* SSeSn (P63mc), neutral Se vacancy defect, +1.6% biaxial strain in the (0001) plane of the ordered structure, 24-atom supercell, referenced to the pure elements: MACE-MPA-0+D3(BJ) (machine-learned potential) formation energy E_f 1.49 eV